Simulation summary

At the r2SCAN on r2SCAN+rVV10 geometries level, a freestanding HfO₂ membrane with (111) faces and 5 cation layers, derived from the polar oIII polymorph (Pca2_1) (polar along c, each face carrying 2 H₂O per 45 Å² cell, with 1 H⁺ fewer on the positive face and 1 more on the negative face) (remark: not checked against measurements) shows a γ_surf (mean of both faces, relative to the crystal and free H2O at 0 K) of 0.35 J m⁻², a relative energy ΔE taking the bulk m-phase (P21/c) and isolated H₂O at 0 K as zero of 160.0 meV per cation, a total energy of the corresponding bulk phase relative to the bulk m-phase (P21/c) of 61.7 meV per cation and a H₂O uptake energy per cell with respect to the clean slab (negative values favor uptake) of -6.453 eV.